Calculated properties

At the RPBE level, TaW3 [Immm] shows an adsorption energy of atomic nitrogen at the GGA-RPBE level of -1.72 eV.

According to a hydrogen-like model (on r2SCAN+rVV10's band mass), Cl(i) in Cd2Sn2SbAs3 [#5] (remark: a hydrogen-like estimate) has a donor depth below E_c of 0.00 eV and a deepest defect energy level (above the VBM or below the CBM, whichever is closer) of 0.00 eV.

According to r²SCAN, NdNi2Bi2 [P4/nmm] (remark: 4f moments left out) has a net spin moment of 0.0 Bohr magnetons per atom.

At the r²SCAN level, Cr3Ni7 [#12] shows a volumetric mass density of 8.47 g/cm^3, an energy relative to competing phases of 33 meV per atom, an atomisation energy per atom of 4.27 eV/atom and a DOS at E_F of 1.13 per eV per atom.